DFT results

[HSE06 hybrid DFT] Ba4In2O (P21/m), neutral In-on-Ba antisite (site 1 of 3), 28-atom cell: density of states within about 0.4 eV of the Fermi energy = 0.583 states/eV per atom
[HSE06 hybrid DFT] Zr₃Ge (P1), neutral Zr vacancy (4-fold site), simulation box of 32 atoms: density of states within about 0.4 eV of the Fermi energy = 0.758 states/eV per atom
[GGA-PBEsol] TeSe₂, 2D form: valence band maximum below the vacuum level = 5.53 eV
[GGA-PBEsol] (112̄0) AlCu₆Co surface (R3̄m), 10.1 Å slab: surface formation energy = 1.73 J m⁻²
[SevenNet-l3i5 (machine-learned potential)] ZnScLa₂ (P4mm): formation energy = -0.18 eV/atom
[PET-OMat-S (machine-learned potential)] Ir₅W₄Ta (P4/mmm): formation energy = -0.34 eV/atom
[GGA-PBEsol] (112̄0) Sc₂C surface (P3̄m1), 11.5 Å slab: work function = 3.06 eV
[r2SCAN+rVV10] Bi₂Sb₂S₃Te₃, Pb at the Bi position in a sheet, on 1 of 4 sublattice sites (remark: doubtful): net spin magnetic moment per cell = 1 Bohr magnetons, max. atomic spin moment ms = 0.137 Bohr magnetons
[r2SCAN+rVV10] SnCdNa₂Br₆ (R3): computed width of the largest electronic gap close to EF = 2.578 eV, computed HOMO-LUMO energy gap ΔEHL = 2.578 eV
[HSE06 hybrid DFT] AcLi₂BS₄ (I4̄2m): cell volume per atom = 18.8 Å^3/atom
[GGA-PBEsol] (112̄0) In₅P₃As₂ surface (R3̄m), 3.9 Å slab: surface formation energy = 0.57 J m⁻²
[GGA-PBEsol] CeTeCl, (001) surface slab, ca. 8 Å thick, outermost tellurium exchanged for sulfur: density of states within about 0.2 eV of the Fermi energy = 2.615 states/eV per atom, spin polarization ratio near the Fermi energy = 100 %, max. atomic spin moment ms = 1.007 Bohr magnetons